Formula & Symmetry & Theory & Result \\
\hline
tetragonal Ca$_2$CoPt$_3$Si$_4$ & P$\bar{4}$m2 & r2SCAN & ρλ along the worst axis 44.8 ×10⁻¹⁶ Ω m² \\
SrMg2Zn2Sn2 & R-3m & r2SCAN & ρλ along the worst axis 51.1 ×10⁻¹⁶ Ω m² \\
monoclinic V$_3$Ni$_7$ & C2/m & r2SCAN & ρλ along the worst axis 40.4 ×10⁻¹⁶ Ω m²; current spin polarisation P 8 % \\
tetragonal Ni$_2$RhZnN & P4/mmm & r2SCAN & ρλ along the worst axis 9.90 ×10⁻¹⁶ Ω m² \\
RhPdGe2 & Pmc21 & r2SCAN & ρλ along the worst axis 39.7 ×10⁻¹⁶ Ω m² \\
orthorhombic ZrNbB$_2$ & Amm2 & r2SCAN & ρλ along the worst axis 24.1 ×10⁻¹⁶ Ω m² \\
tetragonal Nb$_2$VSn & P4$_2$/mmc & r2SCAN & ρλ along the worst axis 18.1 ×10⁻¹⁶ Ω m² \\
tetragonal Zr$_2$Rh$_2$Sn & P4/mbm & r2SCAN & ρλ along the worst axis 26.9 ×10⁻¹⁶ Ω m² \\
tetragonal Ni$_2$PdZn$_3$ & P4/mmm & r2SCAN & ρλ along the worst axis 12.4 ×10⁻¹⁶ Ω m² \\
tetragonal ZrNi$_2$In$_5$ & I4/mmm & r2SCAN & ρλ along the worst axis 28.4 ×10⁻¹⁶ Ω m² \\
tetragonal LaMgIn$_6$ & P4/mmm & r2SCAN & ρλ along the worst axis 11.9 ×10⁻¹⁶ Ω m² \\
orthorhombic La$_3$Cu$_2$In$_9$ & Immm & r2SCAN & ρλ along the worst axis 37.0 ×10⁻¹⁶ Ω m² \\
Ti2Co2In & Immm & r2SCAN & ρλ along the worst axis 29.9 ×10⁻¹⁶ Ω m² \\
MnNiPd3 & Cmcm & r2SCAN & ρλ along the worst axis 35.8 ×10⁻¹⁶ Ω m² \\
La4Sn2C & I4/mmm & r2SCAN & ρλ along the worst axis 212 ×10⁻¹⁶ Ω m² \\
tetragonal VAl$_2$ & I4$_1$/amd & r2SCAN & ρλ along the worst axis 57.3 ×10⁻¹⁶ Ω m² \\